DFT results

Q: What does rev-vdW-DF2 give for an ordered monolayer of the thiol C11H25NS (R-SH → RS* + ½ H2, R = 11-aminoundecyl) on clean Cu(100) (4.51 molecules per nm², 2 per cell) (remark: without the metal adatoms that real thiolates bind)?
A: The N_gauche in the tails is 0 per cell, the average number of bonds formed with the substrate is 4 per molecule and the average length of the bonds between the molecule's sulfur and surface copper is 2.35 Å.

Task: estimate the rev-vdW-DF2 result for an ordered monolayer of the sulfonic acid C4H10O3S (R-SO3H → RSO3* + ½ H2, R = butyl) on bare Ni(111) (4.81 molecules per nm², 1 per cell).
Answer: N_gauche in the tails 0 per cell, average number of bonds formed with the substrate 2 per molecule and average length of the bonds between the molecule's oxygen and surface nickel 1.96 Å

Q: What does rev-vdW-DF2 give for an ordered monolayer of the thiol C10H5F17S (R-SH → RS* + ½ H2, R = 1H,1H,2H,2H-perfluorodecyl) on clean Al(111) (2.42 molecules per nm², 1 per cell)?
A: The N_gauche in the tails is 0 per cell, the average number of bonds formed with the substrate is 2 per molecule and the average length of the bonds between the molecule's sulfur and surface aluminum is 2.46 Å.

Task: estimate the rev-vdW-DF2 result for an ordered monolayer of the phosphonic acid C12H27O3P (R-PO(OH)2 → RPO3H* + ½ H2, R = dodecyl) on bare RuAl(110) (3.19 molecules per nm², 2 per cell) (remark: r2SCAN+rVV10's magnetism here may be an artefact).
Answer: N_gauche in the tails 0 per cell, average number of bonds formed with the substrate 2 per molecule, average length of the bonds between the molecule's oxygen and surface aluminum 1.89 Å and average length of the bonds between the molecule's oxygen and surface ruthenium 2.23 Å

Task: estimate the rev-vdW-DF2 result for an ordered monolayer of the thiol C6H5F9S (R-SH → RS* + H*, R = 1H,1H,2H,2H-perfluorohexyl, H* on a surface anion) on clean (10-10) facet of GaN (2.43 molecules per nm², 2 per cell).
Answer: N_gauche in the tails 0 per cell, average number of bonds formed with the substrate 2 per molecule and average length of the bonds between the molecule's sulfur and surface gallium 2.51 Å

Q: What does rev-vdW-DF2 give for an ordered monolayer of the phosphonic acid C10H6F17O3P (R-PO(OH)2 → RPO3H* + ½ H2, R = 1H,1H,2H,2H-perfluorodecyl) on clean Rh(111) (2.68 molecules per nm², 1 per cell)?
A: The N_gauche in the tails is 0 per cell, the average number of bonds formed with the substrate is 2 per molecule and the average length of the bonds between the molecule's oxygen and surface rhodium is 2.14 Å.

Q: What does rev-vdW-DF2 give for an ordered monolayer of the carboxylic acid C9H18O2 (R-COOH → RCOO* + ½ H2, R = octyl) on bare CoSi2(111), ending in a Si-Co-Si trilayer (3.28 molecules per nm², 2 per cell)?
A: The N_gauche in the tails is 0 per cell, the average number of bonds formed with the substrate is 2 per molecule, the average length of the bonds between the molecule's oxygen and surface silicon is 1.84 Å and the bond length between the molecule's anchoring O atom and the substrate Co is 2.00 Å.

Q: What does rev-vdW-DF2 give for an ordered monolayer of the phosphonic acid C12H27O3P (R-PO(OH)2 → RPO3H* + ½ H2, R = dodecyl) on bare tetragonal W2N(001), of the β-Mo2N type (3.64 molecules per nm², 2 per cell)?
A: The N_gauche in the tails is 0 per cell, the average number of bonds formed with the substrate is 2.5 per molecule and the average length of the bonds between the molecule's oxygen and surface tungsten is 2.20 Å.

Task: estimate the rev-vdW-DF2 result for an ordered monolayer of the amine C8H19N (R-NH2 → RNH2*, R = octyl) on bare Ag(111) (5.56 molecules per nm², 2 per cell) (remark: not every molecule is bonded to the surface).
Answer: N_gauche in the tails 0 per cell, average number of bonds formed with the substrate 0.5 per molecule and bond length between the molecule's anchoring N atom and the substrate Ag 2.41 Å

Q: What does rev-vdW-DF2 give for an ordered monolayer of the alcohol C8H18O (R-OH → RO* + H*, R = octyl, H* on a surface anion) on clean wurtzite ZnO(10-10) slab (3.98 molecules per nm², 2 per cell) (remark: protons moved, so the layer isn't quite the equation's product)?
A: The N_gauche in the tails is 0 per cell, the average number of bonds formed with the substrate is 1 per molecule and the average length of the bonds between the molecule's oxygen and surface zinc is 1.98 Å.

Task: estimate the rev-vdW-DF2 result for an ordered monolayer of the carboxylic acid C7H5F9O2 (R-COOH → RCOO* + ½ H2, R = 1H,1H,2H,2H-perfluorohexyl) on bare Au(111) (3.43 molecules per nm², 1 per cell) (remark: without the herringbone reconstruction).
Answer: N_gauche in the tails 0 per cell, average number of bonds formed with the substrate 2 per molecule and average length of the bonds between the molecule's oxygen and surface gold 2.25 Å

Task: estimate the rev-vdW-DF2 result for an ordered monolayer of the phosphonic acid C10H6F17O3P (R-PO(OH)2 → RPO3* + H2, R = 1H,1H,2H,2H-perfluorodecyl) on clean Co(0001) (3.81 molecules per nm², 2 per cell).
Answer: N_gauche in the tails 0 per cell, average number of bonds formed with the substrate 4.5 per molecule and average length of the bonds between the molecule's oxygen and surface cobalt 2.07 Å